{"compound": "tetragonal Ti2N(111)/cubic GaP(110) interface", "method": "r²SCAN+rVV10 with HSE06 band edges", "remark": "this method failed a lab check: a barrier's change between two metals on one substrate", "electron Schottky barrier [eV]": 1.01, "hole Schottky barrier [eV]": 1.20}
{"compound": "CsCl-type VTc(110)/ferroelectric orthorhombic HfO2(110) interface", "method": "r²SCAN+rVV10 with HSE06 band edges", "remark": "this method failed a lab check: a barrier's change between two metals on one substrate", "electron Schottky barrier [eV]": 2.26, "hole Schottky barrier [eV]": 3.78}